silicon-I, S–vacancy pair, in its lowest form at each charge by HSE06 hybrid DFT (remark: the spin is unsure; it may have changed its form) => change in formation energy at -2% biaxial strain in the (001) plane in the most favourable orientation (charge 0) -616 meV, change in formation energy at -1% strain under uniaxial stress along [110] in the most favourable orientation (charge 0) -253 meV
zincblende zinc sulphide, substitutional Ag impurity at the Zn site adjacent to a Zn vacancy, in its lowest form at each charge by HSE06 hybrid DFT (remark: it may have changed its form; not checked against measurements) => change in formation energy at -2% biaxial strain in the (001) plane in the most favourable orientation (charge -1, Fermi level at the valence band top) -200 meV